{"formula": "monoclinic HfO2(-111) chlorinated to 2.3 Cl/nm² at terminal sites and 6.9 Cl/nm² at bridging sites", "case": "reaction Cl* + MoO2Cl2 → MoO2Cl3* (bound by one of its O in the place of that Cl), surface cell area 1.31 nm²", "xc": "ωB97M-V//r2SCAN+rVV10", "remark": "not checked against measurements; includes the strain of a crowded layer", "ΔE_rxn (separated reactants → adsorbed products) [eV]": -0.32}